Calculated properties

F-43m HoNiSb(110) on P21/c As2Se3(010) by r²SCAN+rVV10 -> interfacial work of separation 1.22 J/m², shortest distance across the interface 2.36 Å, interfacial dipole energy -0.850 eV
hexagonal Re(101̄1)/trigonal Mg₄Ta₂O₉(0001) interface by r²SCAN+rVV10 (remark: this method failed a lab check: work of separation) -> interfacial work of separation 1.15 J/m²
body-centered tetragonal In(110)/cubic LaRu₂(111) interface, coincidence cell 4 by r²SCAN+rVV10 -> interfacial work of separation 2.49 J/m², shortest distance across the interface 2.72 Å, work function difference (In minus LaRu₂) 1.25 eV
hexagonal Ru(101̄0)/hexagonal SrAgP(101̄0) interface by r²SCAN+rVV10 (remark: this method failed a lab check: work of separation) -> interfacial work of separation 2.33 J/m²
Fm-3m Pt(100) on Fm-3m Pd(100), fit 3 by r²SCAN+rVV10 -> interfacial work of separation 4.62 J/m², shortest distance across the interface 2.75 Å, work function difference (Pt minus Pd) 0.674 eV
I4/mmm In(101) on Fd-3m Pd13Te3(111) by r²SCAN+rVV10 -> interfacial work of separation 2.97 J/m², shortest distance across the interface 2.64 Å, work function difference (In minus Pd₁₃Te₃) -0.759 eV
Fm-3m Co2MnGa(100) on P63/mmc Pt2Si3(10-10), fit 2 by r²SCAN+rVV10 -> interfacial work of separation 3.44 J/m², shortest distance across the interface 2.18 Å, work function difference (Co₂MnGa minus Pt₂Si₃) -0.584 eV
X₁-La₂SiO₅(100)/rhombohedral AlF₃(101̄4) interface, coincidence cell 2 by r²SCAN+rVV10 -> interfacial work of separation 0.964 J/m², shortest distance across the interface 1.80 Å, interfacial dipole energy -3.14 eV
P42/mnm GeO2(110) on R-3m B6As(10-11) by r²SCAN+rVV10 -> interfacial work of separation 1.78 J/m², shortest distance across the interface 1.43 Å, interfacial dipole energy 0.676 eV
Fm-3m Ag(111) on P63/mmc K3As(0001) by r²SCAN+rVV10 (remark: this method failed a lab check: work of separation) -> interfacial work of separation 0.721 J/m²
tetragonal BaTiO₃(100)/tetragonal PdS(001) interface by r²SCAN+rVV10 -> interfacial work of separation 1.03 J/m², shortest distance across the interface 2.06 Å, interfacial dipole energy -0.928 eV
cubic Rb₂Se(110)/cubic AlAs(110) interface by r²SCAN+rVV10 -> interfacial work of separation 0.726 J/m², shortest distance across the interface 2.40 Å, interfacial dipole energy -2.79 eV
cubic TiN(100)/orthorhombic OsP₂(010) interface, coincidence cell 2 by r²SCAN+rVV10 (remark: this method failed a lab check: work of separation) -> interfacial work of separation 1.52 J/m²
fcc Al(111)/trigonal SiO₂(011̄1) interface by r²SCAN+rVV10 (remark: this method failed a lab check: work of separation) -> interfacial work of separation 1.04 J/m²
fcc Pb(110)/γ-Sr₂GeSe₄(010) interface, coincidence cell 3 by r²SCAN+rVV10 (remark: this method failed a lab check: work of separation) -> interfacial work of separation 0.419 J/m²
tetragonal BaHfN₂(001)/tetragonal BaTiO₃(100) interface by r²SCAN+rVV10 -> interfacial work of separation 3.07 J/m², shortest distance across the interface 2.07 Å, interfacial dipole energy -4.39 eV